First-principles data

Calculations on La₃Pd₄Si₂ in C2/m, #12 with DFT-r2SCAN yield an absorptive part of the interband relative permittivity at 3 eV of 9.9 and an absorptive part of the interband relative permittivity at 5 eV of 7.6.

With r2SCAN+rVV10, we obtain for TlMo₃Te₃ in P6₃/m, #176 an absorptive part of the interband relative permittivity at 3 eV of 19 and an absorptive part of the interband relative permittivity at 5 eV of 15.

Calculations on La2NiC4 in Ibam with DFT-r2SCAN yield an absorptive part of the interband relative permittivity at 3 eV of 6.8 and an absorptive part of the interband relative permittivity at 5 eV of 4.6.

Calculations on NbNiIn in I4mm, #107 with DFT-r2SCAN yield an absorptive part of the interband relative permittivity at 3 eV of 20 and an absorptive part of the interband relative permittivity at 5 eV of 11.

Calculations on AcTl3 in Pm-3m with DFT-r2SCAN yield an absorptive part of the interband relative permittivity at 0.5 eV of 137, an absorptive part of the interband relative permittivity at 0.75 eV of 62, an absorptive part of the interband relative permittivity at 1 eV of 44, an absorptive part of the interband relative permittivity at 1.25 eV of 26, an absorptive part of the interband relative permittivity at 1.5 eV of 23 and an absorptive part of the interband relative permittivity at 2 eV of 15.

Calculations on Nb2Ru5Ir in Pbam with DFT-r2SCAN yield an absorptive part of the interband relative permittivity at 3 eV of 28 and an absorptive part of the interband relative permittivity at 5 eV of 12.

With DFT-r2SCAN, we obtain for Sc₅Mg₂Ni₂Cu in P4/mbm, #127 an absorptive part of the interband relative permittivity at 3 eV of 9.5 and an absorptive part of the interband relative permittivity at 5 eV of 6.7.

Calculations on MgZn₄Ga₄ in I4/mmm, #139 with DFT-r2SCAN yield an absorptive part of the interband relative permittivity at 0.5 eV of 168, an absorptive part of the interband relative permittivity at 0.75 eV of 110, an absorptive part of the interband relative permittivity at 1 eV of 58, an absorptive part of the interband relative permittivity at 1.25 eV of 42, an absorptive part of the interband relative permittivity at 1.5 eV of 27 and an absorptive part of the interband relative permittivity at 2 eV of 28.

With DFT-r2SCAN, we obtain for Hf₂TiNbC₄ in P2/m, #10 an absorptive part of the interband relative permittivity at 3 eV of 14 and an absorptive part of the interband relative permittivity at 5 eV of 10.

Calculations on TaWMo₂ in Immm, #71 with DFT-r2SCAN yield an absorptive part of the interband relative permittivity at 0.5 eV of 50, an absorptive part of the interband relative permittivity at 0.75 eV of 31, an absorptive part of the interband relative permittivity at 1 eV of 36, an absorptive part of the interband relative permittivity at 1.25 eV of 35, an absorptive part of the interband relative permittivity at 1.5 eV of 32 and an absorptive part of the interband relative permittivity at 2 eV of 26.

Calculations on Y₂AgGe₃ in Fmmm, #69 with DFT-r2SCAN yield an absorptive part of the interband relative permittivity at 0.5 eV of 50, an absorptive part of the interband relative permittivity at 0.75 eV of 26, an absorptive part of the interband relative permittivity at 1 eV of 21, an absorptive part of the interband relative permittivity at 1.25 eV of 27, an absorptive part of the interband relative permittivity at 1.5 eV of 28 and an absorptive part of the interband relative permittivity at 2 eV of 23.

Calculations on ZrNi in Pnma with DFT-r2SCAN yield an absorptive part of the interband relative permittivity at 3 eV of 17 and an absorptive part of the interband relative permittivity at 5 eV of 9.0.